DFT results

A Zn atom (neighbours O at 1.93, 2.03 and 2.05 Å; H at 1.69 Å; nearest metal Zn at 3.06 Å; 1.69 Å from the defect) at interstitial H (charge -1; as H on metal; nearest metals Zn at 1.7 Å, Zn at 1.8 Å, In at 3.1 Å, In at 3.4 Å and Zn at 3.7 Å) in amorphous InGaZnO4 of low density (5.24 g/cm³) was studied in r²SCAN (remark: such values missed their lab check; a learned potential made the glass; the structure isn't a minimum in HSE06; usually not the lowest form at this charge; includes a lasting rearrangement of the glass), where its quadrupole coupling C_Q of ⁶⁷Zn equals -19.2 MHz and its field-gradient asymmetry η equals 0.59.

An inhibitor layer of ethanol (bound by EtOH → C2H5O* + ½ H2) on clean (0001) surface of cobalt (1.47 nm² supercell, coverage of 0.7 molecules/nm²) was studied in r2SCAN+rVV10, where its mean length of the O-Co bonds to the surface equals 1.97 Å, its mean Bader charge of a molecule's largest adsorbed fragment equals -0.57 e and its change in the cell's dipole moment from the uninhibited surface (positive if its positive end points outward) equals 0.40 e Å.

one hydrogen atom introduced into the amorphous TiSi structure (one simulated sample, most stable site, local environment of Ti at 1.86, 1.86, 1.90 and 1.91 Å, neglecting zero-point motion) was studied in RPBE on rescaled r2SCAN geometries (remark: not checked against measurements; a learned potential made the glass), where its solution energy at the most stable site (per atom, from H2 gas) equals -0.28 eV.

The reaction Ru(tmm)(CO)3 → Ru(tmm)(CO)2* + CO (Ru(tmm)(CO)3 = tricarbonyl(trimethylenemethane)ruthenium) at a full inhibitor layer of pyridine (bound by pyridine + H* → C5H6N*; 1.4 per nm²) on amorphous TiO2 with 4.1 OH per nm² (1.46 nm² cell, gas at 10 Pa) was studied in transition-state theory on rev-vdW-DF2//r2SCAN+rVV10 (remark: not checked against measurements; an unconfirmed saddle; one patch of a glass that a learned potential made; the reference layer relaxed to a lower form; with estimated vibrations), where its Arrhenius activation energy of the reaction from the adsorbed state (250 °C) equals 1.69 eV, its log10 of the rate constant of the reaction from the adsorbed state in s⁻¹ (250 °C) equals -3.6, its log10 of the reverse rate constant in s⁻¹ (250 °C) equals 7.3 and its log10 of the reaction probability per collision (250 °C) equals -16.4.

Within r2SCAN ΔSCF on r2SCAN+rVV10 geometries, a Si atom (bonded to C and 3 Cl, and to Si of the surface) of intact adsorbed SiMeCl3 on clean NiSi(010) (Pnma setting, b the shortest axis) (θ = 0.89 nm⁻²) (remark: not checked against measurements; the thin slab distorts; the surface is metastable, as it has a lower form; at best metastable, as a reacted form is lower) is found to have a core-level Si 2p3/2 binding-energy shift (relative to Si bonded to C and 3 Cl in gaseous SiMeCl3, after adding the adsorbate-free surface's work function) of -3.04 eV, an initial-state part of the Si 2p3/2 shift (relative to Si bonded to C and 3 Cl in gaseous SiMeCl3, after adding the adsorbate-free surface's work function) of -0.15 eV and a final-state (screening) part of the Si 2p3/2 shift (relative to Si bonded to C and 3 Cl in gaseous SiMeCl3, after adding the adsorbate-free surface's work function) of -2.89 eV.

Within r2SCAN+rVV10, the reaction OH* + BuNH2 → C4H10N* + H2O (BuNH2 = butylamine) on amorphous Al2O3 surface bearing 7.2 OH groups per nm² (surface cell area 1.11 nm²) (remark: this method missed its lab check on barriers; one patch of a glass that a learned potential made; the slab has a lower form) is found to have an activation barrier (from the adsorbed state) of 1.69 eV and a transition-state energy (relative to the separated reactants) of 0.02 eV.

The reaction Sb (adatom) + Ge (top layer) → Sb (top layer) + Ge (adatom) (an adatom's exchange into the top layer) on bare germanium (001) wafer surface, 2×1 reconstructed (2.56 nm² supercell) was studied in rev-vdW-DF2//r2SCAN+rVV10 (remark: not checked against measurements), where its reaction energy equals -0.31 eV.

the reaction TaO(OH)3(g) → TaO(OH)2(g) + OH(g) was studied in r2SCAN-D4//ωB97X-D3(BJ) (remark: not checked against measurements), where its bond dissociation energy at 0 K equals 5.44 eV.

Within ωB97M-V/SMD//B3LYP-D4 with no outer waters, [Al(C2H3O2)2(H2O)4]⁺(aq) (octahedral, singlet, ligand bound by 2 carboxyl O; ligand, in any protonation state: acetate) is found to have a HOMO energy of -10.676 eV, a LUMO energy (may be a diffuse state) of 0.435 eV, a continuum solvation energy of -327.1 kJ/mol and a dipole moment (about the center of mass) of 12.70 D.

Al(Me-amd)(CH3) adsorbed on Ru(10-11) (Me-amd: N,N'-dimethylacetamidinate) was studied in rev-vdW-DF2, where its shortest bond from adsorbate Al to surface Ru equals 2.52 Å, its shortest bond from adsorbate N to surface Ru equals 2.11 Å, its shortest bond from adsorbate C to surface Ru equals 2.17 Å, its Al-C bond length within the adsorbate equals 1.98 Å, its Al-N bond length within the adsorbate equals 1.95 Å and its longest C-N bond length within the adsorbate equals 1.48 Å.

Within r2SCAN-D4//ωB97X-D3(BJ), the gas-phase electron-impact dissociative ionization GaH(AsH3) + e⁻ → H⁺ + Ga(AsH3) + 2e⁻ (remark: not checked against measurements) is found to have a thermochemical threshold energy at 0 K of 16.31 eV.

Within transition-state theory on optB88-vdW//r2SCAN+rVV10, bis(ethylcyclopentadienyl)ruthenium adsorbed on a full inhibitor layer of pyrrole (bound by pyrrole → C4H4N* + ½ H2; 4.0 per nm²), less one molecule per cell, on clean (111) surface of copper (surface cell area 1.48 nm²) (remark: not checked against measurements; with estimated vibrations) is found to have a Arrhenius activation energy of molecular desorption (250 °C) of 1.14 eV, a log10 of the rate constant of molecular desorption in s⁻¹ (150 °C) of 4.7, a log10 of the rate constant of molecular desorption in s⁻¹ (250 °C) of 7.3 and a log10 of the rate constant of molecular desorption in s⁻¹ (350 °C) of 9.0.